Simulation summary

The (100) surface of RuNbO4 (I41md) was studied in DFT (r2SCAN), where its surface energy equals 1.08 J m-2.
The (001) surface plane of Ti₂ZnGe₃ (Amm2, No. 38) was studied in DFT (r2SCAN), where its surface energy equals 1.12 J m-2.
The (032) surface plane of Ag₂HgGeS₄ (Pc, No. 7) was studied in r2SCAN+rVV10 (remark: perhaps lowered by a distortion), where its surface energy equals 0.40 J m-2.
Within DFT (r2SCAN), the (10-10) surface of Ca3Ga3Ge2TaO14 (P321) is found to have a surface energy of 1.00 J m-2.
Within DFT (r2SCAN), the (210) surface plane of pyrite-type MgTe₂ is found to have a surface energy of 0.40 J m-2.
Within DFT (r2SCAN), the (210) surface plane of CaAu₃Sn₂ (Pnma, No. 62) is found to have a surface energy of 0.63 J m-2.
The (100) surface plane of Fe₇Al (I4/mmm, No. 139) was studied in DFT (r2SCAN), where its surface energy equals 2.43 J m-2.
Within DFT (r2SCAN), the (100) surface plane of Ca₃Ga₂O₆ (Pc, No. 7) is found to have a surface energy of 0.72 J m-2.
Within DFT (r2SCAN), the (001) surface plane of Ti₂CN (P4/mmm, No. 123) is found to have a surface energy of 1.58 J m-2.
The (312) surface of CdZn4S5 (I-4) was studied in DFT (r2SCAN), where its surface energy equals 0.53 J m-2.
Within DFT (r2SCAN), the (113) surface plane of ScZr₉Al₂ (P4/mmm, No. 123) is found to have a surface energy of 1.67 J m-2.
Within DFT (r2SCAN), the (101̄2) surface plane of NdPdSb (P6₃/mmc, No. 194) is found to have a surface energy of 0.89 J m-2.
The (121) surface plane of orthorhombic perovskite CaVO₃ was studied in r2SCAN+U+rVV10, where its surface energy equals 1.32 J m-2.
The (010) surface plane of FeB-type LaSi was studied in DFT (r2SCAN), where its surface energy equals 0.87 J m-2.
Within DFT (r2SCAN), the (213̄0) surface plane of C40 VSi₂ is found to have a surface energy of 2.31 J m-2.
Within DFT-PBEsol, the (110) surface plane of Ni₅B₂ (C2/c, No. 15) (spin-unpolarized) is found to have a surface energy of 2.77 J m-2.
The (001) surface plane of Ca₂InN (Cmcm, No. 63) was studied in DFT (LDA), where its surface energy equals 0.77 J m-2.
The (111̄) surface plane of Cu₂HgSiTe₃Se (Cm, No. 8) was studied in r2SCAN+rVV10, where its surface energy equals 0.49 J m-2.
The (100) surface of A15 V3As (Pm-3n) was studied in DFT (r2SCAN), where its surface energy equals 2.52 J m-2.
The (150) surface plane of La₂Pd₄Ga₃ (Cmce, No. 64) was studied in DFT (r2SCAN), where its surface energy equals 1.10 J m-2.
Within DFT (r2SCAN), the (120) surface plane of Zr₂Ga₃ (Fdd2, No. 43) is found to have a surface energy of 1.65 J m-2.
The (311) surface of Sc2PdAl (Fm-3m) was studied in DFT (r2SCAN) (remark: perhaps lowered by a distortion), where its surface energy equals 1.46 J m-2.
The (101̄7) surface plane of Sc₂SbTe (R3̄m, No. 166) was studied in DFT (r2SCAN), where its surface energy equals 0.63 J m-2.
Within r2SCAN+rVV10, the (313̄) surface plane of AgCd₂GaSe₄ (Cm, No. 8) is found to have a surface energy of 0.42 J m-2.